Calculated properties

Within r2SCAN+rVV10, CsMgNpTe3 (space group Cmcm, orthorhombic) is found to have a shortest Mg–Te distance of 2.76 Å, a shortest Np–Te distance of 3.18 Å and a shortest Cs–Te distance of 3.82 Å.
Within r2SCAN+rVV10, Tl3VSe2S2 (space group Fmm2) is found to have an electron mass parallel to the b-axis of 1.6 mₑ, a m_e*[001] of 1.9 mₑ and an electron m* (∥ a) of 2.3 mₑ.
Within DFT (r2SCAN), Al5S8 (space group F-43m, cubic) is found to have an ε_2^inter(0.5 eV) of 13, an ε_2^inter(0.75 eV) of 8.7, an ε_2^inter(1 eV) of 3.1, an ε_2^inter(1.25 eV) of 1.7, an ε_2^inter(1.5 eV) of 1.6 and an ε_2^inter(2 eV) of 0.16.
Ti2Ta2Mo3 (space group C2/m, monoclinic) was studied in DFT (r2SCAN), where its reflectance dip wavelength equals 410 nm and its minimum reflectance of the dip equals 53 %.